Computed values

We ran LDA on YScN$_{2}$ (space group P4/mmm) (uniaxially strained by +2% along [110]) and found that its calculated energy band gap is 0.00 eV.

When Cs₂AgPCl₆ (space group No. 123) (at 6 GPa) is calculated with r²SCAN, the calculated energy band gap is 0.00 eV.